Simulation summary

| Formula | Case | Functional | Remark | Lowest principal static permittivity | Middle principal static permittivity | Highest principal static permittivity |
|---|---|---|---|---|---|---|
| rutile TiO₂ with 7 Ti replaced by Ge in a supercell of 8 formula units | one quasi-random cell, stress-free, space group Immm, the ideal rutile cell's axes a ≤ b, single domain at 0 K and fixed strain | PBEsol | the same calculation in r2SCAN+rVV10 missed its lab check; undoped rutile TiO2 comes out much too soft | 14.6 | 19.6 | 25.0 |
| Be-substituted rocksalt MgO (1 Be_Mg per 16-f.u. cell) | (111) film at -2% biaxial strain, space group Cm, pseudocubic axes a ≤ b ≤ c, single domain at 0 K and fixed strain | LDA | the same calculation in r2SCAN+rVV10 missed its lab check; r2SCAN+rVV10 misses the rise in permittivity seen in real (Be,Mg)O films | 9.11 | 9.23 | 10.3 |
| rutile TiO₂ with 2 Al_Ti and 1 V_O per 8-f.u. cell | lowest arrangement found, (101) film at -2% biaxial strain, space group P1, the ideal rutile cell's axes, single domain at 0 K and fixed strain | LDA | the same calculation in r2SCAN+rVV10 missed its lab check; undoped rutile TiO2 comes out much too soft | 26.8 | 39.0 | 60.8 |
| perovskite (SrTiO₃)_8 containing 4 substitutional Ca at Sr positions | one quasi-random cell, (001) film at 0% biaxial strain, space group Pm, pseudocubic axes a ≤ b, single domain at 0 K and fixed strain | PBEsol | the same calculation in r2SCAN+rVV10 missed its lab check; the perovskite cell's tilts and polarity may come from its cation order; for one orientation of the dopants; the cell is polar, so this may be a frozen ferroelectric's response; omits the quantum motion that keeps real SrTiO3 non-polar | 46.9 | 172 | 219 |